DFT results

rev-vdW-DF2 run on cubic WO3 (space group Pm-3m), +2% uniaxial strain along [001] finished: lowest q = 0 optical phonon frequency ν_opt (minus sign if imaginary) = -361.2 cm-1
r2SCAN+rVV10 run on tetragonal ordered PbZr0.5Ti0.5O3 (space group P4mm), +2.4% biaxial strain in the (001) plane, other dimensions held finished: lowest q = 0 optical phonon frequency ν_opt (minus sign if imaginary) = -136.7 cm-1
PET-MAD-S 1.6 (machine-learned potential) run on orthorhombic Al2InSc3N6 (space group Amm2) finished: lowest q = 0 optical phonon frequency ν_opt (minus sign if imaginary) = -228.5 cm-1
GGA-PBEsol run on CuAu-type NiPt, at 16 GPa finished: lowest q = 0 optical phonon frequency ν_opt (minus sign if imaginary) = 219.5 cm-1
SevenNet-l3i5 (machine-learned potential) run on Mn2OSe (space group R-3m) finished: lowest q = 0 optical phonon frequency ν_opt (minus sign if imaginary) = 97.85 cm-1
GFN1-xTB (tight binding) run on rhombohedral ordered CoGe0.25Si0.75 (space group R3), at 4.5 GPa finished: lowest q = 0 optical phonon frequency ν_opt (minus sign if imaginary) = 149.5 cm-1
SevenNet-0 (machine-learned potential) run on InGa5P4 (space group R3m) finished: lowest q = 0 optical phonon frequency ν_opt (minus sign if imaginary) = 33.78 cm-1
GGA-PBE run on RbNaH2O2 (space group Pm), +3% biaxial strain in the (001) plane, other dimensions held finished: lowest q = 0 optical phonon frequency ν_opt (minus sign if imaginary) = 45.89 cm-1
optB88-vdW run on orthorhombic perovskite NbKO3 finished: lowest q = 0 optical phonon frequency ν_opt (minus sign if imaginary) = -68.52 cm-1
r²SCAN run on cubic GaScO3 (space group Pm-3m) finished: lowest q = 0 optical phonon frequency ν_opt (minus sign if imaginary) = -293.4 cm-1
PET-OMAD-S (machine-learned potential) run on rhombohedral HgPbAsBr (space group R3m) finished: lowest q = 0 optical phonon frequency ν_opt (minus sign if imaginary) = 21.32 cm-1
GGA-PBE run on orthorhombic ordered Ga0.75Al0.25P0.5Sb0.5 (space group Amm2) finished: lowest q = 0 optical phonon frequency ν_opt (minus sign if imaginary) = 49.50 cm-1
PET-MAD-S 1.6 (machine-learned potential) run on TaS2, sheet finished: lowest q = 0 optical phonon frequency ν_opt (minus sign if imaginary) = 217.3 cm-1
PET-MAD-S 1.6 (machine-learned potential) run on CdHgZnS3 (space group P3m1), -2% biaxial strain in the (0001) plane finished: lowest q = 0 optical phonon frequency ν_opt (minus sign if imaginary) = 24.41 cm-1
PET-MAD-S 1.6 (machine-learned potential) run on beta-Ge3N4 (space group P6_3/m) finished: lowest q = 0 optical phonon frequency ν_opt (minus sign if imaginary) = 105.7 cm-1
GGA-PBEsol run on tetragonal ordered Mg0.5Zn0.5O (space group P4/mmm) finished: lowest q = 0 optical phonon frequency ν_opt (minus sign if imaginary) = 185.3 cm-1, relative permittivity εr (electronic contribution, averaged over directions) = 4.274, zero-frequency electronic refractive index (directional average) = 2.067, birefringence (ne − no) = 0.003
r²SCAN run on monoclinic ordered In0.75Ga0.25N (space group Pm) finished: lowest q = 0 optical phonon frequency ν_opt (minus sign if imaginary) = 86.22 cm-1
SevenNet-l3i5 (machine-learned potential) run on trigonal AlGaInP3 (space group P3m1) finished: lowest q = 0 optical phonon frequency ν_opt (minus sign if imaginary) = 64.41 cm-1
GGA-PBEsol run on trigonal AlKSiO4 (space group P31c), -3% biaxial strain in the (0001) plane finished: lowest q = 0 optical phonon frequency ν_opt (minus sign if imaginary) = 41.12 cm-1, relative permittivity εr (electronic contribution, averaged over directions) = 2.532, zero-frequency electronic refractive index (directional average) = 1.591, birefringence (ne − no) = 0.007; vs experiment: unstrained AlKSiO4 (kaliophilite): refractive index = 1.532 (at 589 nm), size of the birefringence = 0.005 (single crystal, at 589 nm)
GGA-PBEsol run on cubic Sn3Na (space group Pm-3m), +2.4% uniaxial strain along [001], other dimensions held finished: lowest q = 0 optical phonon frequency ν_opt (minus sign if imaginary) = 21.56 cm-1
PET-OMAD-S+D3(BJ) (machine-learned potential) run on monoclinic ordered Sc0.6Ga0.4N (space group C2/m) finished: lowest q = 0 optical phonon frequency ν_opt (minus sign if imaginary) = 132.1 cm-1
GGA-PBEsol run on Na2CaOF2 (space group P4/mmm), -0.5% biaxial strain in the (001) plane finished: lowest q = 0 optical phonon frequency ν_opt (minus sign if imaginary) = 107.1 cm-1, relative permittivity εr (electronic contribution, averaged over directions) = 2.315, zero-frequency electronic refractive index (directional average) = 1.521, birefringence (ne − no) = 0.054
PET-OMat-S (machine-learned potential) run on trigonal PdRu4 (space group P-3m1) finished: lowest q = 0 optical phonon frequency ν_opt (minus sign if imaginary) = 41.46 cm-1
DFT-LDA run on wurtzite AlN, -0.8% biaxial strain in the (10-10) plane finished: lowest q = 0 optical phonon frequency ν_opt (minus sign if imaginary) = 241.1 cm-1, relative permittivity εr (electronic contribution, averaged over directions) = 4.401; vs experiment: unstrained AlN (P63mc): electronic permittivity = 4.6